Simulation summary

aqueous ligand substitution [MoO2(OH)2(H2O)] + C2H5NO2 → [MoO2(C2H4NO2)(OH)(H2O)] + H2O, ligand, in any protonation state: glycinate / LC-ωPBE-D3(BJ)/SMD//B3LYP-D4 with no outer waters (remark: not checked against measurements, and ωB97M-V/SMD's mean absolute error on binding constants is 8.1 log units) / decadic logarithm of K_eq at 25 °C: 3.9
gas-phase reaction Bi(NEt2)3 + NH3 → Bi(NH2)(NEt2)2 + HNEt2 / PBE0-D3(BJ) / transition-state imaginary wavenumber (magnitude): 1034 1/cm / TS N-H bond distance (cleaving bond): 1.386 angstrom / TS Bi-N bond distance (cleaving bond): 2.334 angstrom / N-H distance of the forming bond at the TS: 1.209 angstrom / Bi-N distance of the forming bond at the TS: 2.556 angstrom
sapphire (alumina), Ge atom occupying an Al lattice site adjacent to an Al monovacancy, charge -2 / r²SCAN / Bader effective charge of an individual Al atom at a distance of 5.5 Å from the defect center: 2.53 e / Bader effective charge of an individual Al atom at a distance of 5.9 Å from the defect center: 2.52 e
elementary step cyclo[CH2CH2CHCHCH]* → c-C5H6* + H* on NiSi(111) (Ni/Si termination) / rev-vdW-DF2 (remark: not checked against measurements) / surface reaction energy ΔE, each adsorbate in its own cell: 0.32 eV
amorphous Si28B24N54C8H10 cell representing SiBCN with 8 at.% H, one CO molecule, at one cell's lowest site, centred 3.24 Å from the nearest atom of the undisturbed glass, closest contact C to H 2.68 Å / PBE0-D3(BJ) on r2SCAN+rVV10 geometries (remark: not checked against measurements; the glass is a bond-switching model; for the intact gas, which may also react with the glass) / solution energy E_sol (gas-phase reference, negative = bound): -0.43 eV
aqueous [Zn(NH3)4]²⁺, tetrahedral, singlet / ωB97M-V/SMD//B3LYP-D4 with no outer waters / Zn–NH3 Wiberg bond index: 0.18
the gas-phase reaction PtCl2(CO)2 → PtCl(CO)2 + Cl / CCSD(T)//PBE0-D3(BJ) (remark: not checked against measurements) / 298 K enthalpy of reaction: 323.3 kJ mol⁻¹
reaction Ru(CH2CHCH2)2(cod)(g) + 9 H2(g) → Ru(s) + 4 C2H4(g) + 6 CH4(g), cod: 1,5-cyclooctadiene / r2SCAN+rVV10//rev-vdW-DF2 (remark: this method missed its lab check, putting depositions too far uphill) / ΔE_elec of reaction: -5.77 eV / Δ_rG at 200 °C, p_i = 1 bar for every gas: -6.16 eV / Δ_rG at 300 °C, p_i = 1 bar for every gas: -6.45 eV / Δ_rG at 400 °C, p_i = 1 bar for every gas: -6.71 eV
bare Cu(111), HfCl4 adsorbed on a full inhibitor layer of butyl(dimethylamino)dimethylsilane (bound by SiMe2(nBu)(NMe2) → SiC8H20N* + ½ H2; 1.3 per nm²), less one molecule per cell,, 1.48 nm² cell / r2SCAN+rVV10 / d(Cl_ads–Cu_surf), shortest: 2.46 angstrom / d(Hf_ads–Cu_surf), shortest: 2.60 angstrom / z(Hf, precursor) − z(top heavy atom, undisturbed layer): -2.3 angstrom / Bader net charge of the adsorbate: -0.31 e
a-InGaZnO (In:Ga:Zn = 10:1:1), In atom (bonded to 5 O and 1 H; to 6 O without the defect; 2.31 Å from the defect) at an O vacancy holding two H (charge +2; as one H on metal and a hydroxyl; the missing O was bonded to 4 In; nearest metals In at 2.1 Å, In at 2.2 Å, In at 2.3 Å, In at 2.3 Å and In at 3.4 Å) / HSE06 on r2SCAN geometries (remark: such values missed their lab check, which had only other elements; a learned potential made the glass) / ¹¹⁵In nuclear quadrupole coupling constant (C_Q): 153 MHz
bare (001) surface of the monoclinic polymorph of WO3, ordered monolayer of the thiol C12H10S (R-SH → RS* + H*, R = biphenyl-4-yl, H* on a surface anion), 3.69 molecules per nm², 2 per cell / rev-vdW-DF2 (remark: this kind of calculation missed its lab check; protons moved, so the layer isn't quite the equation's product) / z_max(molecules) − z_max(uncoated surface), excluding H atoms: 7.8 angstrom
gaseous Co(triaz)3, triaz: 1,3-diisopropyltriazenido / PBE0-D3(BJ) / total dipole moment: 0.18 D / ε_HOMO: -5.84 eV / calculated HOMO–LUMO gap: 4.96 eV / zero-point vibrational energy: 1622.9 kJ mol⁻¹ / absolute entropy at 298 K (standard state): 852 J/(mol K) / harmonic IR peak position of the most intense band: 1437 1/cm